| formula | space group | theory | lattice constant a [Å] | lattice constant c [Å] | density [g/cm³] | mean distance to the nearest neighbour [Å] | shortest distance between two atoms [Å] |
|---|---|---|---|---|---|---|---|
| Ni4Pd3 | R3m | r2SCAN meta-GGA | 2.649 | 43.91 | 10.34 | 2.528 | 2.431 |